LiSr2Pt4Si3 in P-4m2 by r2SCAN -> Drude plasma energy ħΩ_p 4.23 eV, RMS Fermi velocity 5.05 ×10⁵ m/s, ρ·λ 14.8 ×10⁻¹⁶ Ω m², minimum plasma frequency 3.26 eV, maximum Drude plasma frequency 4.64 eV, figure of merit ρλ along the optimal transport axis 12.1 ×10⁻¹⁶ Ω m²
LaIr2Zn4 in P42/mnm by r2SCAN -> Drude plasma energy ħΩ_p 4.52 eV, RMS Fermi velocity 6.34 ×10⁵ m/s, ρ·λ 16.4 ×10⁻¹⁶ Ω m², minimum plasma frequency 4.11 eV, maximum Drude plasma frequency 5.25 eV, figure of merit ρλ along the optimal transport axis 12.3 ×10⁻¹⁶ Ω m²
Ta2NbMo5 in I4/mmm by r2SCAN -> Drude plasma energy ħΩ_p 7.38 eV, RMS Fermi velocity 8.29 ×10⁵ m/s, ρ·λ 7.88 ×10⁻¹⁶ Ω m², minimum plasma frequency 6.88 eV, maximum Drude plasma frequency 7.61 eV, figure of merit ρλ along the optimal transport axis 7.43 ×10⁻¹⁶ Ω m²
BaCoRhAs2 in I-4m2 by r2SCAN -> Drude plasma energy ħΩ_p 3.31 eV, RMS Fermi velocity 4.03 ×10⁵ m/s, ρ·λ 20.3 ×10⁻¹⁶ Ω m², minimum plasma frequency 2.44 eV, maximum Drude plasma frequency 3.66 eV, figure of merit ρλ along the optimal transport axis 16.5 ×10⁻¹⁶ Ω m²
Zr4N in Cmce by r2SCAN -> Drude plasma energy ħΩ_p 2.44 eV, RMS Fermi velocity 2.91 ×10⁵ m/s, ρ·λ 25.3 ×10⁻¹⁶ Ω m², minimum plasma frequency 2.30 eV, maximum Drude plasma frequency 2.59 eV, figure of merit ρλ along the optimal transport axis 22.5 ×10⁻¹⁶ Ω m²
Co2CrTe6 in R3 by r2SCAN -> Drude plasma energy ħΩ_p 1.52 eV, RMS Fermi velocity 1.95 ×10⁵ m/s, ρ·λ 47.8 ×10⁻¹⁶ Ω m², minimum plasma frequency 1.44 eV, maximum Drude plasma frequency 1.68 eV, figure of merit ρλ along the optimal transport axis 37.2 ×10⁻¹⁶ Ω m²
CaSnSb in P4/nmm by r²SCAN+rVV10 -> Drude plasma energy ħΩ_p 4.03 eV, RMS Fermi velocity 8.34 ×10⁵ m/s, ρ·λ 27.6 ×10⁻¹⁶ Ω m², minimum plasma frequency 2.20 eV, maximum Drude plasma frequency 4.68 eV, figure of merit ρλ along the optimal transport axis 21.8 ×10⁻¹⁶ Ω m²
MgNb3Fe8 in R3m by r2SCAN -> Drude plasma energy ħΩ_p 2.77 eV, RMS Fermi velocity 2.22 ×10⁵ m/s, ρ·λ 15.8 ×10⁻¹⁶ Ω m², minimum plasma frequency 2.49 eV, maximum Drude plasma frequency 2.90 eV, figure of merit ρλ along the optimal transport axis 14.2 ×10⁻¹⁶ Ω m²